Q: What does DFT-PBEsol give for PdCo2Mn (P4mm) (remark: without LO-TO splitting)?
A: The ω_max(Γ) is 267 cm^-1.

Q: What does DFT-r2SCAN give for PdCo3Ni2 (P-6m2)?
A: The a-axis lattice constant is 2.547 Å, the lattice parameter c is 12.28 Å, the crystal density is 9.644 g/cm³, the average distance from each atom to its closest neighbor is 2.471 Å, the minimum first-shell coordination distance d_min of Co is 2.455 Å and the distance from Co to its farthest first-shell neighbor is 2.649 Å.

Q: What does GW (G0W0@r²SCAN) give for ordered Ba2SeBr0.5Cl1.5 (Cm) (in the Sr4Se2BrCl3 lattice)?
A: The calculated band gap is 4.57 eV.

Q: What does DFT-r2SCAN give for Zr5VNb6 (Imm2)?
A: The crystal density is 7.521 g/cm³, the average distance from each atom to its closest neighbor is 2.829 Å, the a-axis lattice constant is 4.724 Å, the b is 14.49 Å, the lattice parameter c is 6.868 Å and the average distance between V and its 8 nearest neighbours is 2.802 Å.

Task: estimate the DFT-PBEsol result for AlScCs2Te4 (C2).
Answer: directionally averaged hole effective mass (harmonic mean) 0.897 m0, shear modulus (VRH average) 5.95 GPa, E_Hill 15.30 GPa, highest Γ-point phonon frequency of the simulation cell 334.9 cm^-1, formation energy referenced to the C2/c phases of CsAlTe2 and CsScTe2 -21.55 meV atom⁻¹ and polycrystalline Poisson's ratio ν (Hill average) 0.286

Task: estimate the DFT-PBEsol result for In2AlAs3 (Cmc21).
Answer: calculated band gap 0.39 eV

Q: What does PET-OMat-S (machine-learned potential) give for In2CuAgSe4 (I-42m)?
A: The bulk modulus B0 is 49 GPa.

Q: What does DFT (LDA) give for 3C-AlN?
A: The calculated band gap is 3.27 eV.
Experimentally, it has a band gap of 5.34 eV (zincblende).